Calculated properties

gas-phase dissociative electron attachment e⁻ + Co(CO)(NO)(py) → Co(CO)(py) + NO⁻, py: pyridine | ωB97M-V//ωB97X-D3(BJ) (remark: not checked against measurements; spin-contaminated) | thermochemical reaction threshold ΔE(0 K): 1.48 eV
gas-phase dissociative electron attachment e⁻ + PH(NEtMe)2 → PH(NEtMe) + NEtMe⁻ | PBE0-D3(BJ)//ωB97X-D3(BJ) (remark: not checked against measurements) | thermochemical reaction threshold ΔE(0 K): 2.20 eV
gas-phase dissociative ionization TiCl₃(Me-amd) + e⁻ → TiCl₃ + Me-amd⁺ (rearranged) + 2 e⁻, Me-amd: N,N'-dimethylacetamidinato | PBE0-D3(BJ)//ωB97X-D3(BJ) (remark: not checked against measurements) | thermochemical reaction threshold ΔE(0 K): 11.66 eV
gas-phase dissociative electron attachment e⁻ + GeMe3(SMe) → GeMe3⁻ + SMe | CCSD(T)//ωB97X-D3(BJ) (remark: not checked against measurements) | thermochemical reaction threshold ΔE(0 K): 2.18 eV
gas-phase ion-pair formation e⁻ + Y(OH)(OEt)2 → Y(OH)(OEt)⁺ + OEt⁻ + e⁻ | CCSD(T)//ωB97X-D3(BJ) (remark: not checked against measurements) | thermochemical reaction threshold ΔE(0 K): 8.74 eV
gas-phase dissociative electron attachment e⁻ + Te(tBu)Cl → Te(tBu) + Cl⁻ | CCSD(T)//ωB97X-D3(BJ) (remark: not checked against measurements) | thermochemical reaction threshold ΔE(0 K): -0.83 eV
gas-phase dissociative ionization e⁻ + Zr(OMe)4(NHMe2) → Zr(OMe)3(NHMe2) + OCH3⁺ (rearranged) + 2 e⁻ | r2SCAN-D4//ωB97X-D3(BJ) (remark: not checked against measurements) | thermochemical reaction threshold ΔE(0 K): 12.03 eV
gas-phase dissociative electron attachment e⁻ + Cu(Me-amd)2 → Cu(Me-amd) + Me-amd⁻, Me-amd: N,N'-dimethylacetamidinato | B2GP-PLYP-D3(BJ)//ωB97X-D3(BJ) (remark: not checked against measurements) | thermochemical reaction threshold ΔE(0 K): 0.66 eV
gas-phase dissociative ionization e⁻ + GeMe3(NiPr2) → GeMe2(NiPr2)⁺ + CH3 + 2 e⁻ | PBE0-D3(BJ)//ωB97X-D3(BJ) (remark: not checked against measurements) | thermochemical reaction threshold ΔE(0 K): 8.63 eV
gas-phase dissociative electron attachment e⁻ + LaCl2(NEt2) → LaCl(NEt2) + Cl⁻ | B2GP-PLYP-D3(BJ)//ωB97X-D3(BJ) (remark: not checked against measurements) | thermochemical reaction threshold ΔE(0 K): 1.82 eV
the gas-phase ion-pair formation e⁻ + SnMe3(OSiH3) → SnMe3⁺ + SiH3O⁻ + e⁻ | CCSD(T)//ωB97X-D3(BJ) (remark: not checked against measurements) | thermochemical reaction threshold ΔE(0 K): 7.62 eV
gas-phase ion-pair formation e⁻ + GaH2(hmds) → GaH(hmds)⁺ + H⁻ + e⁻, hmds: bis(trimethylsilyl)amido | PBE0-D3(BJ)//ωB97X-D3(BJ) (remark: not checked against measurements) | thermochemical reaction threshold ΔE(0 K): 8.47 eV
gas-phase ion-pair formation e⁻ + SiMe3(OAc) → SiMe2(OAc)⁺ + CH3⁻ + e⁻ | CCSD(T)//ωB97X-D3(BJ) (remark: not checked against measurements) | thermochemical reaction threshold ΔE(0 K): 9.19 eV
gas-phase dissociative electron attachment e⁻ + WCl5(NEt2) → WCl4(NEt2)⁻ + Cl | PBE0-D3(BJ)//ωB97X-D3(BJ) (remark: not checked against measurements) | thermochemical reaction threshold ΔE(0 K): -0.54 eV
the gas-phase dissociative ionization e⁻ + GaCpCl2 → GaCl2⁺ + Cp + 2 e⁻ | CCSD(T)//ωB97X-D3(BJ) (remark: not checked against measurements) | thermochemical reaction threshold ΔE(0 K): 10.85 eV
gas-phase dissociative electron attachment e⁻ + Ti(OMe)4(SMe2) → Ti(OMe)3(SMe2)⁻ (as loosely held pieces) + OCH3 | B2GP-PLYP-D3(BJ)//ωB97X-D3(BJ) (remark: not checked against measurements) | thermochemical reaction threshold ΔE(0 K): 4.21 eV
gas-phase dissociative electron attachment e⁻ + Se(NHMe)(NEtMe) → Se(NEtMe)⁻ + NHMe | r2SCAN-D4//ωB97X-D3(BJ) (remark: not checked against measurements) | thermochemical reaction threshold ΔE(0 K): 0.39 eV
gas-phase DEA reaction AsCl₂(NiPr₂) + e⁻ → AsCl(NiPr₂) + Cl⁻ | ωB97M-V//ωB97X-D3(BJ) (remark: not checked against measurements) | thermochemical reaction threshold ΔE(0 K): -0.24 eV
the gas-phase dissociative ionization e⁻ + GaH2(hmds) → GaH2⁺ + hmds + 2 e⁻, hmds: bis(trimethylsilyl)amido | B2GP-PLYP-D3(BJ)//ωB97X-D3(BJ) (remark: not checked against measurements) | thermochemical reaction threshold ΔE(0 K): 11.23 eV
gas-phase dissociative electron attachment e⁻ + La(NH2)(OiPr)2 → La(OiPr)2 + NH2⁻ | r2SCAN-D4//ωB97X-D3(BJ) (remark: not checked against measurements) | thermochemical reaction threshold ΔE(0 K): 3.07 eV
gas-phase dissociative ionization e⁻ + Mg(NH2)(NHtBu) → Mg(NH2) + NHtBu⁺ (rearranged) + 2 e⁻ | PBE0-D3(BJ)//ωB97X-D3(BJ) (remark: not checked against measurements) | thermochemical reaction threshold ΔE(0 K): 8.06 eV
the gas-phase dissociative electron attachment e⁻ + W(CO)4(thf) → W(CO)3(thf)⁻ + CO, thf: tetrahydrofuran | r2SCAN-D4//ωB97X-D3(BJ) (remark: not checked against measurements) | thermochemical reaction threshold ΔE(0 K): 1.11 eV
the gas-phase dissociative ionization e⁻ + Sc(tBu)Cl2 → Sc(tBu)Cl⁺ + Cl + 2 e⁻ | r2SCAN-D4//ωB97X-D3(BJ) (remark: not checked against measurements) | thermochemical reaction threshold ΔE(0 K): 11.08 eV
the gas-phase ion-pair formation e⁻ + AlMe2(OPh) → AlMe2⁺ + OPh⁻ + e⁻ | CCSD(T)//ωB97X-D3(BJ) (remark: not checked against measurements) | thermochemical reaction threshold ΔE(0 K): 8.37 eV